Computed values

transition-state theory on ωB97M-V//r2SCAN+rVV10 predicts that the reaction NH2* + aniline → NHPh* + NH3 on alpha-cristobalite SiO2(101) with 4.9 surface NH2 sites/nm² (1.63 nm² periodic slab, gas held at 10 Pa) (remark: r2SCAN+rVV10 missed its lab check on sticking probabilities; the slab has a lower form; the surface is metastable, as it has a lower form) has an Arrhenius activation energy of the reaction from the adsorbed state at 250 °C of 1.61 eV, a decadic logarithm of the rate coefficient in s⁻¹ for reaction out of the adsorbed state at 250 °C of -3.8, a lg(k_rev/s⁻¹), T = 250 °C of -3.3 and a base-10 logarithm of the reactive sticking coefficient, 250 °C of -14.7.